First-principles data

We ran r2SCAN+SOC on Ba1 Cu2 Pt3 [#191] (-1.2% uniaxial strain along [0001]) and found that its DOS near E<sub>F</sub> (about ±0.2 eV) is 0.511 states/eV per atom, its strain energy per atom is 1.624 meV atom⁻¹ and its uniaxial normal stress (compression negative) is -2.072 GPa.
When Cu2 Rh2 Ta1 W1 [#44] is calculated with WC, the DOS near E<sub>F</sub> (about ±0.2 eV) is 0.962 states/eV per atom.
When Ag1 Ti2 [#139] (-2.25% uniaxial strain along [001], other dimensions held) is calculated with r2SCAN meta-GGA, the DOS near E<sub>F</sub> (about ±0.2 eV) is 0.515 states/eV per atom, the avg. Fermi velocity v<sub>F</sub> is 4.014 10⁵ m/s, the strain energy per atom is 3.874 meV atom⁻¹ and the uniaxial normal stress (compression negative) is -3.564 GPa.
When Cu8 Ge1 [#139] (-1% biaxial strain in the (001) plane) is calculated with r2SCAN meta-GGA, the DOS near E<sub>F</sub> (about ±0.2 eV) is 0.264 states/eV per atom, the strain energy per atom is 1.339 meV atom⁻¹ and the direction-averaged in-plane stress σ<sub>ip</sub> (positive for tension) is -1.663 GPa.
When As1 Co1 Pt1 [#129] (on the lattice of CoNiAs) is calculated with HSE06 hybrid DFT, the DOS near E<sub>F</sub> (about ±0.2 eV) is 0.207 states/eV per atom.
When Sc4RhCo2Hg [R-3m] is calculated with DFT (PBEsol), the DOS near E<sub>F</sub> (about ±0.2 eV) is 0.639 states/eV per atom, the spin polarization ratio near the Fermi energy is -4.40 % and the largest single-site spin moment (m<sub>max</sub>) is 0.419 Bohr magnetons.
We ran optPBE-vdW on Co1 Mo5 Pd3 Pt1 [#25] and found that its DOS near E<sub>F</sub> (about ±0.2 eV) is 0.960 states/eV per atom, its spin polarization ratio near the Fermi energy is 3.40 % and its largest single-site spin moment (m<sub>max</sub>) is 0.422 Bohr magnetons.
When Cr2 V1 [#11] (on the lattice of VMo2) is calculated with r2SCAN meta-GGA, the DOS near E<sub>F</sub> (about ±0.2 eV) is 0.917 states/eV per atom.